DFT results

r2SCAN+rVV10 shifted to the HSE06 gap run on elpasolite Cs2LiLaCl6 (Fm-3m) finished: photon energy at which the direct absorption coefficient reaches 10 μm⁻¹ = 6.52 eV, α at 589 nm (direct transitions only) = 0.00 per μm, limiting efficiency of a 0.5-micrometre-thick solar cell based on the direct absorption spectrum = 0.0 %
r2SCAN run on Cu2MnSb (P4/mmm) finished: copper electric field gradient (V_zz) = -1.81 ×10²¹ V/m², EFG asymmetry parameter η at the Cu site = 0.16, magnitude of the Cu quadrupole coupling constant = 9.62 MHz, highest-frequency Cu NQR line = 4.83 MHz, manganese electric field gradient (V_zz) = -2.43 ×10²¹ V/m², EFG asymmetry parameter η at the Mn site = 0.00
r2SCAN run on CrYLaN4 (#11) finished: number of electrons in occupied 3d states per Cr atom = 4.1, occupied Cr 3d band centre relative to the VBM = -3.45 eV, number of electrons in occupied 2p states per N atom = 3.9, occupied N 2p band centre relative to the VBM = -2.21 eV
r2SCAN+rVV10 run on Cu2CsCl3 (#63) finished: Cu–Cl nearest-neighbor distance = 2.27 Å, Cs–Cl nearest-neighbor distance = 3.45 Å
HSE06 run on NH4VBr3 (#173) finished: calculated E_g = 4.12 eV
r2SCAN+U run on NiCsAsO4 (#148) finished: cell volume per atom = 16.5 Å^3/atom
r2SCAN+rVV10 run on kalicinite (KHCO3) finished: enthalpy of formation = -1.66 eV atom⁻¹ [observed: formation enthalpy = -963.2 kJ/mol (298 K)]
r2SCAN run on Zn3La2Ba (#123) finished: ρλ along the worst axis = 25.7 ×10⁻¹⁶ Ω m²
r2SCAN run on Ni9CoTi2 (#123) finished: on-site magnetic moment m_Ti = -0.06 μB, on-site magnetic moment m_Co = 2.19 μB
r2SCAN+rVV10 run on Al2TlRbBr8 (#148) finished: aluminum electric field gradient (V_zz) = -0.30 ×10²¹ V/m², EFG asymmetry parameter η at the Al site = 0.00, magnitude of the Al quadrupole coupling constant = 1.05 MHz, highest-frequency Al NQR line = 0.315 MHz
r2SCAN run on YScAs2 (P4/mmm) finished: yttrium electric field gradient (V_zz) = 0.33 ×10²¹ V/m², EFG asymmetry parameter η at the Y site = 0.00, scandium electric field gradient (V_zz) = -0.21 ×10²¹ V/m², EFG asymmetry parameter η at the Sc site = 0.00, magnitude of the Sc quadrupole coupling constant = 1.12 MHz, highest-frequency Sc NQR line = 0.239 MHz
r2SCAN run on Ga9Ir3Eu2 (#63) finished: Ir–Ga nearest-neighbor distance = 2.59 Å, Eu–Ga nearest-neighbor distance = 3.06 Å
r2SCAN+rVV10 run on Li2ZnGeBr6 (P1) finished: electron effective mass m* = 0.95 m_0
r2SCAN+U run on FePdTeO6 (P42nm) finished: energy separation between the spin-up and spin-down valence band maxima = 1.02 eV, fully spin-polarised energy range at the bottom of the conduction band = 0.18 eV
r2SCAN+rVV10 run on ZrBa4Se6 (#167) finished: Bader partial charge averaged over Ba sites = 1.45 e, Bader partial charge averaged over Zr sites = 2.05 e, Bader partial charge averaged over Se sites = -1.31 e
r2SCAN run on Sr8MgPd2 (C2/m) finished: number of electrons in occupied 4d states per Pd atom = 9.7, centroid of the occupied Pd 4d PDOS (E_F = 0) = -2.75 eV
r2SCAN run on Au5La4Ba (#123) finished: calculated E_g = 0.00 eV
r2SCAN run on VNb2Ta3 (#12) finished: Fermi-level DOS including spin-orbit effects = 1.15 per eV per atom, spin-orbit-corrected cohesive energy E_coh = 6.64 eV atom⁻¹
r2SCAN run on Sr8Mg (I4/mmm) finished: ε″ (interband, 0.5 eV) = 68, ε″ (interband, 0.75 eV) = 33, ε″ (interband, 1 eV) = 21, ε″ (interband, 1.25 eV) = 15, ε″ (interband, 1.5 eV) = 11, ε″ (interband, 2 eV) = 5.8
r2SCAN run on Ag3PdCa4 (#25) finished: number of electrons in occupied 4d states per Pd atom = 9.7, centroid of the occupied Pd 4d PDOS (E_F = 0) = -2.67 eV, number of electrons in occupied 4d states per Ag atom = 9.9, centroid of the occupied Ag 4d PDOS (E_F = 0) = -5.19 eV
r2SCAN+rVV10 shifted to the HSE06 gap run on H8O8P2 (#56) finished: photon energy at which the direct absorption coefficient reaches 1 μm⁻¹ = 7.85 eV, calculated blueshift of the absorption onset from the bandgap = 0.40 eV, photon energy at which the direct absorption coefficient reaches 10 μm⁻¹ = 7.90 eV, α at 589 nm (direct transitions only) = 0.00 per μm, limiting efficiency of a 0.5-micrometre-thick solar cell based on the direct absorption spectrum = 0.0 %
r2SCAN run on AuCo2Hf (#123) finished: ε″ (interband, 0.5 eV) = 20, ε″ (interband, 0.75 eV) = 16, ε″ (interband, 1 eV) = 20, ε″ (interband, 1.25 eV) = 24, ε″ (interband, 1.5 eV) = 28, ε″ (interband, 2 eV) = 35
r2SCAN+U run on WSb3P6O24 (#146) finished: energy separation between the spin-up and spin-down valence band maxima = 0.77 eV, fully spin-polarised energy range at the bottom of the conduction band = 0.53 eV
r2SCAN run on ZnCuLa3 (#63) finished: copper electric field gradient (V_zz) = -0.26 ×10²¹ V/m², EFG asymmetry parameter η at the Cu site = 0.44, magnitude of the Cu quadrupole coupling constant = 1.36 MHz, highest-frequency Cu NQR line = 0.704 MHz, zinc electric field gradient (V_zz) = -0.29 ×10²¹ V/m², EFG asymmetry parameter η at the Zn site = 0.06
r2SCAN run on CrRuIrGa (F-43m) finished: absolute local spin moment on Cr including SOC = 2.35 μB
r2SCAN run on ZnNbHf (#38) finished: mean Bader atomic volume of hafnium = 16.4 Å^3, mean Bader atomic volume of niobium = 19.1 Å^3, mean Bader atomic volume of zinc = 18.1 Å^3
r2SCAN run on In3Pt (#62) finished: hyperbolic spectral bandwidth Δ(ħω) = 0.00 eV, average interband ε₂ between 800 and 2500 nm = 53
r2SCAN run on Li2AlRhO4 (C2/m) finished: calculated E_g (direct) = 2.17 eV
r2SCAN run on CsPO2N2H4 (#96) finished: r2SCAN band gap without spin-orbit coupling = 5.39 eV
r2SCAN run on Fe2Sc2Si2C (#12) finished: electronic density of states at the Fermi level N(E_F) = 0.36 per eV per atom
r2SCAN+U run on TaCr2MnO8 (#65) finished: C11 = 507 GPa, C12 = 17.2 GPa, C13 = 145 GPa, C22 = 445 GPa, C23 = 159 GPa, C33 = 490 GPa
r2SCAN+rVV10 run on NiScInTe3 (Cmcm) finished: number of electrons in occupied 3d states per Ni atom = 8.9, centroid of the occupied Ni 3d PDOS (E_F = 0) = -1.68 eV, number of electrons in occupied 3d states per Sc atom = 1.9, centroid of the occupied Sc 3d PDOS (E_F = 0) = -2.25 eV, number of electrons in occupied 5s states per In atom = 1.7, centroid of the occupied In 5s PDOS (E_F = 0) = -3.93 eV